DFT results

| Compound | Case | Method | Remark | E_seg^FS, solute from a bulk substitutional site in Cu to the Cu fracture surface (negative = binding) [eV] |
|---|---|---|---|---|
| interfacial Pt in the Cu(111)/two-layer graphene coincidence supercell | 0.66 nm² per solute atom, 12:13 coincidence of surface unit cells, 16.1° in-plane rotation, strain in graphene of -1.5% and -1.5% | r2SCAN+rVV10 | not checked against measurements; an idealized interface, with no sites tried inside the graphene | -0.13 |